Formula & Space group & System & Theory & Calculated energy band gap [eV] \\
\hline
orthorhombic BeCd3Se2Te2 & Pmm2, #25 & lattice fixed to that of BeHg3Se2Te2 & revM11 & 5.7 \\
tetragonal TiTa2Mo5 & I4/mmm, #139 & +1.6% strain applied along the [110] axis & MN15-L & 0.0 \\